{"compound": "calcium astatide", "space_group": "#164", "system": "+1% biaxial strain in the (0001) plane", "method": "HSE06+D3", "cell length a [Å]": 4.635, "c lattice constant [Å]": 7.318, "crystallographic density Dx [g/cm^3]": 5.611, "mean NN distance [Å]": 3.244, "shortest bond length from At to its first coordination sphere [Å]": 3.244, "maximum first-shell At–neighbour separation r_max [Å]": 3.244}